DFT results

Cl_O in amorphous In-Ga oxide (In:Ga = 2:1), site average
functional: DD-PBE0
remark: a learned potential made the glass; not checked against measurements; only 4 of 8 sites gave a value; the sites that gave a value needn't be typical
O-vacancy filling reaction energy vs. ½Cl2 (q_empty = 0, q_filled = +1, E_F at CBM, favorable below zero): -1.52 eV
O-vacancy filling reaction energy vs. ½Cl2 (q_empty = +2, q_filled = +1, E_F at CBM, favorable below zero): -1.38 eV

N on O's site in amorphous InGaZnO4 of low density (4.75 g/cm³), at an O site originally bonded to Ga at 1.82 Å, In at 2.15 Å, In at 2.16 Å
functional: HSE06 (relaxed in HSE06)
remark: a learned potential made the glass; not checked against measurements, and a related check on crystals missed; one site in one model
O-vacancy filling reaction energy vs. ½N2 (q_empty = 0, q_filled = -1, E_F at CBM, favorable below zero): 0.07 eV
O-vacancy filling reaction energy vs. ½N2 (q_empty = +2, q_filled = -1, E_F at CBM, favorable below zero): -0.51 eV

Cl_O in amorphous In-Ga-Zn-O (In:Ga:Zn = 1:3:6), on the O site with neighbors In (2.12 Å), Zn (2.15 Å), In (2.29 Å) and In (2.41 Å) in the pristine host
functional: r²SCAN
remark: a learned potential made the glass; not checked against measurements; one site in one model; includes a lasting rearrangement of the glass
O-vacancy filling reaction energy vs. ½Cl2 (q_empty = 0, q_filled = +1, E_F at CBM, favorable below zero): -2.91 eV
O-vacancy filling reaction energy vs. ½Cl2 (q_empty = +2, q_filled = +1, E_F at CBM, favorable below zero): -2.49 eV

F_O in amorphous In-Ga-Zn-O (In:Ga:Zn = 1:3:2), oxygen position formerly bound to gallium (1.84 Å), zinc (1.88 Å) and indium (2.22 Å)
functional: r²SCAN
remark: a learned potential made the glass; not checked against measurements; one site in one model
O-vacancy filling reaction energy vs. ½F2 (q_empty = 0, q_filled = +1, E_F at CBM, favorable below zero): -4.55 eV
O-vacancy filling reaction energy vs. ½F2 (q_empty = +2, q_filled = +1, E_F at CBM, favorable below zero): -4.96 eV